Computed values

- (111) surface of copper, initially bare, with 4.6 bromine atoms added per square nanometer, recoil ejection of Br from the surface, 3.613 eV primary knock-on atom Br, 0.01 Å deeper than the outermost atom, 3 Br–Cu bonds to the slab, directed along the normal toward vacuum, 0.66 nm² cell, 0 K, one simulation: r2SCAN molecular dynamics site-projected magnetic moment of the Br (atomic spheres) at 17.54 fs 0.00 μB, site-projected magnetic moment of the Br (atomic spheres) at 38.74 fs 0.00 μB, site-projected magnetic moment of the Br (atomic spheres) at 64.41 fs 0.00 μB, site-projected magnetic moment of the Br (atomic spheres) at 90.59 fs 0.00 μB, site-projected magnetic moment of the Br (atomic spheres) at 126.33 fs 0.00 μB
- the aqueous cleavage of the Ge-H bond of GeH(GeH3)2-H (a cluster model of germanium) by OH⁻, 1 further explicit water, etchant at 1 mol/L, direct path with no adduct: ωB97M-V/C-PCM//B3LYP-D4 (remark: this method missed its lab check; no saddle was found, so a constrained structure stands in for it; with so few waters the separated reactants lie too high, so the etchant seems too reactive) Gibbs free energy change from the isolated reactants to the first transition state, where the germanium–oxygen bond forms and the germanium–hydrogen bond breaks, at 25 °C 83.1 kJ/mol
- bond scission in AlH(CH3)2* forming Al(CH3)2* + H* on Al-terminated θ-CuAl2(001) after preadsorption of 21.9 Cu atoms nm⁻², simulation cell of 1.46 nm² in the surface plane: optB88-vdW//rev-vdW-DF2 (remark: the same calculation in rev-vdW-DF2 missed its lab check on clean surfaces' barriers; the surface itself rearranges; the layer rearranges into a lower form than its reference; an adsorbed state may be short-lived; the layer has a lower arrangement that the search missed; the barrier may be too high, as the path starts above the reactants' lowest state; counts from the reactant's rearranged layer; the layer is metastable; the products may have a lower form, or attract; the top lies below the separated reactants or products) reverse activation energy relative to the separately adsorbed products -0.67 eV
- P-doped amorphous SiO2 (PSG) with eight Si atoms for every P atom (simulation cell Si32P4O74), one H2O molecule, single-cell bottleneck in a ring containing 8 silicon, 1 phosphorus and 9 oxygen atoms, center-to-nearest-atom distance 2.15 Å in the pristine glass, closest approach 1.78 Å between H and O: PBE0-D3(BJ) on r2SCAN+rVV10 geometries (remark: not checked against measurements; the glass is a bond-switching model) permeation activation energy EP (maximum along the most favorable pathway through the glass, measured from the free gas) 0.23 eV, ETS − E_min for diffusion (TS: highest point of the easiest path through the glass, min: lowest-energy site) 0.81 eV
- a 4-atom Ni cluster on graphene, lowest form found, unreacted with the surface: rev-vdW-DF2 (remark: the same calculation in r2SCAN+rVV10 missed its lab check) island binding energy per atom with respect to well-separated adatoms (> 0 if bound) 1.14 eV, E_(N−1) + E1 − EN (adsorbed clusters and isolated adatom) 1.89 eV, E_f/atom, referenced to the bulk metal 2.18 eV, energy to split into supported clusters of 2 and 2 atoms 2.80 eV
- β-Si3N4, C_N, most stable configuration of each charge state: HSE06 (remark: the supercell may bias an open shell's anisotropy; not checked against measurements) slope of the defect formation energy versus biaxial strain in the (001) plane (tensile positive) for charge state 0 -180 meV/%, formation energy change per unit tensile strain under [100] uniaxial stress, defect charge 0 -52 meV/%
- 2H-MoS2, O_S-Ta_Mo complex, 2H polytype, at the measured lattice, charge -1, Cs symmetry, local vibrational mode: the 2nd highest of 3: r2SCAN (remark: may lie within the host's longitudinal optical band) kinetic energy distribution (KED) fraction for the O atom in the defect 0.89, greater of the fractional contributions to the mode kinetic energy from the 2 Mo neighbours 2.08 Å away from the O of the defect 0.03, lesser of the fractional contributions to the mode kinetic energy from the 2 Mo neighbours 2.08 Å away from the O of the defect 0.03, polar angle θ of the displacement relative to c (defect O) 84 degrees
- perovskite SrHfO3, (001) film at -2% biaxial strain, space group P21/m: PBEsol (remark: not checked against measurements) strain energy E_strain relative to the zero-stress cell 54.8 meV per formula unit, avg. in-plane stress (tensile +, compressive −) -6.6 GPa
- amorphous mixed oxide of indium, gallium and zinc in the atomic proportions 4:1:1, O atom (bonded to 3 In and 1 Zn; to 2 In and 1 Zn without the defect; 3.87 Å from the defect) at an O vacancy holding two H (charge +2; as one H on metal and a hydroxyl; the missing O was bonded to 3 In and 1 Zn; nearest metals Zn at 1.9 Å, In at 2.1 Å, In at 2.2 Å, In at 2.4 Å and In at 3.6 Å): LAK on r2SCAN geometries (remark: such values missed their lab check; a learned potential made the glass) nuclear quadrupole coupling constant C_Q of ¹⁷O -1.65 MHz
- isolated neutral B–Ge diatomic system, for the lowest-energy unrestricted determinant found: scalar-relativistic r2SCAN total spin squared ⟨S²⟩ at an interatomic distance of 0.1 Å 0.75, total spin squared ⟨S²⟩ at an interatomic distance of 0.125 Å 0.75, total spin squared ⟨S²⟩ at an interatomic distance of 0.15 Å 0.75, total spin squared ⟨S²⟩ at an interatomic distance of 0.2 Å 0.75, total spin squared ⟨S²⟩ at an interatomic distance of 0.25 Å 0.75, total spin squared ⟨S²⟩ at an interatomic distance of 0.3 Å 0.75
- the gas-phase ion-pair formation e⁻ + MgFCl → MgF⁺ + Cl⁻ + e⁻: PBE0-D3(BJ)//ωB97X-D3(BJ) (remark: not checked against measurements) minimum energy thermochemically required for the reaction at 0 K 9.05 eV
- TiN (100) (bare starting surface, added oxygen coverage 1.4 nm⁻²), recoil ejection of TiO from the surface, 7.891 eV of recoil energy imparted along the outward normal to the entire TiO moiety, attached via 5 Ti–N bonds with its Ti lying 1.66 Å beneath the topmost atom, 0.71 nm² simulation cell, 0 K, single run: r2SCAN molecular dynamics restoring force on TiO at 10.48 fs 3.41 eV/Å, restoring force on TiO at 22.87 fs 4.24 eV/Å, restoring force on TiO at 38.42 fs 3.50 eV/Å, restoring force on TiO at 58.07 fs 1.78 eV/Å, restoring force on TiO at 86.14 fs 0.96 eV/Å, restoring force on TiO at 119.82 fs 0.59 eV/Å
- TaC (space group Fm-3m), Mn impurity, chemical potentials bounded by the elemental phases or spontaneous vacancy formation, competing compounds not considered: PBEsol on r2SCAN geometries (remark: the same calculation in r2SCAN missed its lab check) Q (V_C mechanism, equilibrium, Ta-rich, from the most stable site) 4.86 eV, equilibrium activation energy for diffusion by the C vacancy mechanism, relative to its most stable site (C-rich limit) 6.14 eV
- CH4* decomposition to CH3* + H* over Mo/N-terminated β-Mo2N(001): harmonic transition-state theory on RPBE//rev-vdW-DF2 (remark: the reactant is unbound in this method, so this means little) 200 °C forward rate constant, log10(k/s⁻¹) 2.9, 300 °C forward rate constant, log10(k/s⁻¹) 4.4, 400 °C forward rate constant, log10(k/s⁻¹) 5.4
- (10-11) twin grain boundary in WC-structure TaN: RPBE (remark: not checked against measurements) work of separation 4.04 J/m2
- clean (110) surface of molybdenum, inhibitor layer of imidazole (bound by imidazole → C3H3N2* + ½ H2), lateral cell area: 1.54 nm²: optB88-vdW//r2SCAN+rVV10 (remark: r2SCAN+rVV10 missed its lab check on layers' densities and losses) coverage-dependent reaction energy per added molecule (3.9 to 4.6 molecules per nm²) -1.24 eV, coverage-dependent reaction energy per added molecule (4.6 to 5.2 molecules per nm²) -1.17 eV, coverage-dependent reaction energy per added molecule (5.2 to 5.9 molecules per nm²) -0.55 eV, coverage-dependent reaction energy per added molecule (5.9 to 6.5 molecules per nm²) 0.67 eV
- amorphous mixed oxide of indium, gallium and zinc in the atomic proportions 5:1:6, O atom (bonded to 2 In and 2 Zn; to 1 In and 2 Zn without the defect; 3.14 Å from the defect) at an O vacancy (charge +2; the missing O was bonded to 2 In and 1 Ga; nearest metals In at 2.2 Å, Ga at 2.5 Å, Zn at 3.2 Å, Zn at 3.3 Å and In at 3.3 Å): HSE06 on r2SCAN geometries (remark: such values missed their lab check; a learned potential made the glass; includes a lasting rearrangement of the glass; the sign means little, as η is near 1) nuclear quadrupole coupling constant C_Q of ¹⁷O -3.05 MHz
- vapor-phase elimination of atomic O from MoOCl3 to give MoCl3: B2GP-PLYP-D3(BJ)//ωB97X-D3(BJ) (remark: not checked against measurements) ΔE_diss(0 K) 6.34 eV
- isolated neutral Ge–Kr diatomic system, pair energy minus the sum of the isolated-atom energies, lowest state found: scalar-relativistic ωB97M-V (remark: not checked against measurements) interatomic potential energy U(r) at r = 0.25 Å 11649.2 eV, interatomic potential energy U(r) at r = 0.3 Å 7512.8 eV, interatomic potential energy U(r) at r = 0.35 Å 5020.9 eV, interatomic potential energy U(r) at r = 0.4 Å 3514.1 eV, interatomic potential energy U(r) at r = 0.45 Å 2509.5 eV, interatomic potential energy U(r) at r = 0.5 Å 1834.4 eV
- θ-Al2O3, H_i, 0 charge state, S = 1/2, symmetry close to Cs: DD-PBE0 on HSE06 geometries (remark: this charge is never the stable one) total net spin on aluminum atoms 0.07 electrons, total net spin on hydrogen atoms 0.55 electrons, total net spin on oxygen atoms 0.38 electrons
- polar orthorhombic (Pca21) Hf0.5Zr0.5O2 with Lu on 12.5% of the cation sites and Nb on 12.5% of the cation sites, stress-free, one quasi-random Hf12Zr12Lu4Nb4O64 cell, single domain, axis 1 the long one and 3 along the polarization as counted from fluorite: r2SCAN+rVV10 clamped-ion contribution to the piezoelectric constant e33 0.64 C m⁻², internal-strain term of e33 -2.26 C m⁻², C33 (clamped-ion) 431 GPa
- GaN, Sn_Ga-V_N complex, charge +2, atom: N with 3 Ga at 1.96 to 1.97 Å and 1 Sn at 2.10 Å, 2.1 Å from the defect: r2SCAN ΔSCF (remark: such values missed their lab check) binding-energy shift of the N 1s photoemission peak from its position in the defect-free material 0.80 eV, initial-state term of ΔEB(N 1s) (defective minus perfect crystal) 0.97 eV, screening contribution to the N 1s binding-energy shift with respect to the pristine crystal -0.17 eV
- reaction HI* + O* → OH* + I* on Si-terminated hexagonal MoSi2(10-11): rev-vdW-DF2 d(I–H) at the transition state for the bond being cleaved 1.81 Å, H-O separation at the saddle point for the nascent bond 1.37 Å, modulus of the imaginary harmonic frequency of the transition structure on a rigid slab 534 cm⁻¹, net charge on the adsorbate at the saddle point (Bader partitioning) -1.53 e, zero-point vibrational energy correction to the forward reaction barrier -0.02 eV
- Ni_3 on the (101) surface of α-cristobalite SiO2 bearing 4.9 F atoms per nm², not reacted with the substrate: r2SCAN+rVV10 (remark: this method missed its lab check; an atom lies within the surface; rests on an intact structure that is metastable against reacting with the surface) energy of the heaped or upright form less the flat-lying form -0.12 eV